L10 MnGa, under 6 GPa by DFT (PBE) -> V/N 13.0 A^3/atom
Mn2TeO6 [P42/mnm] by MACE-MPA-0 (machine-learned potential) -> V/N 11.6 A^3/atom
Ba2ZrTiO6 [P4/mmm], (001) in-plane biaxial strain of +1.2% by MACE-MPA-0 (machine-learned potential) -> V/N 14.5 A^3/atom
ReSSe [P-3m1] by DFT-LDA -> V/N 17.5 A^3/atom
NiPS3 [C2/m], -0.5% uniaxial strain along [100] by PBE+D3(BJ) -> V/N 17.6 A^3/atom
Fe2AuGa [P4/mmm] by revPBE -> V/N 14.4 A^3/atom
Ag2InSn [Cmmm] by PW91 -> V/N 21.9 A^3/atom
In2Ga3P5 [R3m] by PW91 -> V/N 23.4 A^3/atom